Simulation summary

Within one-shot HSE06 on r2SCAN+rVV10 orbitals and geometries, an unsupported (001) nanosheet comprising 6 cationic layers of m-Hf₀.₅Zr₀.₅O₂ (P21/c) (alternate Hf and Zr planes, 2×1 cell, no passivation, 2 Ga for Hf and 1 V_O per 53 Å² of cell area, dopants just beneath the outermost cation layer of the face with the lower vacuum level before doping) (remark: the same calculation in r2SCAN+rVV10 missed its lab check; includes a lasting rearrangement of the host; the doped film is only metastable with the dopants in the middle) is found to have a segregation energy from the film's middle (negative if favorable) of -0.316 eV per Ga.